Calculated properties

We ran r2SCAN on the (001) surface of TiGeSi (C2/c) (8.7 Å film) and found that its specific surface energy is 1.79 J m⁻².
When the trigonal ordered Mg0.5Zn0.5S0.5Se0.5(11-20) surface (P3m1, no. 156) (film thickness 8.1 Å) is calculated with MACE-MPA-0+D3(BJ) (machine-learned potential), the specific surface energy is 0.53 J m⁻².
When the trigonal ordered Hg0.5Zn0.5O(11-20) surface (P3m1, no. 156) (film thickness 5.1 Å) is calculated with PET-OMAD-S (machine-learned potential), the specific surface energy is 0.46 J m⁻².
We ran PBE on the (11-20) surface of ZrTiCS (R3m) (6.7 Å film) and found that its specific surface energy is 1.95 J m⁻².
We ran PBEsol on the rhombohedral AlGaNAs(11-20) surface (R3m, no. 160) (film thickness 5.4 Å) and found that its specific surface energy is 0.58 J m⁻².
We ran MACE-MPA-0 (machine-learned potential) on the tetragonal HgAg2SiTe4(100) surface (I-42m, no. 121) (film thickness 9.3 Å) and found that its specific surface energy is 0.34 J m⁻².
We ran PBE on the tetragonal Hf2CN(110) surface (P4/mmm, no. 123) (film thickness 9.1 Å) (remark: doubtful: it includes the strain energy of another functional's geometry) and found that its specific surface energy is 1.68 J m⁻².
When the (100) surface of BaCuNiAs2 (I-4m2) (8.4 Å film) is calculated with SevenNet-l3i5 (machine-learned potential), the specific surface energy is 0.43 J m⁻².
When the trigonal Sn2AuLi(10-10) surface (P-3m1, no. 164) (film thickness 7.5 Å) is calculated with rev-vdW-DF2 (remark: doubtful: it includes the strain energy of another functional's geometry), the specific surface energy is 0.72 J m⁻².
We ran PBEsol on the tetragonal tungsten disilicide(110) surface (film thickness 15.9 Å) and found that its specific surface energy is 2.56 J m⁻².
When the (110) surface of EuO (Fm-3m) (7.0 Å film) is calculated with PBEsol, the specific surface energy is 1.16 J m⁻².
We ran PBE on the tetragonal Rh2SrGe2(101) surface (I4/mmm, no. 139) (film thickness 11.8 Å) and found that its specific surface energy is 1.21 J m⁻².